First-principles data

compound & system & method & remark & electric quadrupole coupling constant C_Q of the O-17 nucleus [MHz] & quadrupole asymmetry parameter η \\
\hline
a-InGaZnO₄ (low density, 5.24 g/cc) & O atom (bonded to 3 In; to 4 In without the defect; 3.60 Å from the defect) at an O vacancy (charge 0; the missing O was bonded to 3 In and 1 Zn; nearest metals In at 1.5 Å, In at 2.0 Å, Zn at 2.8 Å, In at 2.8 Å and In at 3.3 Å) & r2SCAN meta-GGA & such values missed their lab check; a learned potential made the glass; the sign means little, as η is near 1 & -2.93 & 0.95 \\